- slab model of the tetragonal ZrO2 (100) surface (P42/nmc, free-standing, 8 cation layers), indexed on a 3.6 × 3.6 × 5.2 Å cell, with 1 × (O added as a peroxide) on each face per 37 Å² cell: r²SCAN+rVV10 (remark: not checked against measurements; it may have no barrier to the lower form; only metastable) surface stress fxx (x along the 5.20 Å cell edge, tensile > 0) -0.21 N/m, surface stress perpendicular to the 5.20 Å cell edge (tensile positive) 4.58 N/m, absolute shear surface stress along the 5.20 Å lattice vector 0.07 N/m
- Br-covered Cu(100) at a coverage of 15.8 Br atoms/nm², starting from the clean surface, removal of one surface atom as CuBr2(g), 1.01 nm² cell: RPBE//r²SCAN+rVV10 (remark: not checked against measurements; a rebuilt layer, which a real surface needn't reach; an upper bound) ΔE_rem (minimum over sites found, any ligands supplied by the surface) 0.67 eV